Computed values

Q: What does HSE06 on r2SCAN geometries give for an O atom (bonded to 1 In and 2 Ga; 2.81 Å from the defect) at interstitial H (charge -1; as a hydroxyl; nearest metals Ga at 2.2 Å, In at 2.6 Å, In at 2.6 Å, Zn at 2.9 Å and In at 3.4 Å) in a-InGaZnO4 obtained at a quenching rate of 270 K ps⁻¹ (remark: such values missed their lab check; a learned potential made the glass; it may ionize in a larger cell; metals trap two of the electrons, and in HSE06 such forms are almost never as stable as charge +1)?
A: The ¹⁷O quadrupolar coupling constant C_Q is 6.34 MHz.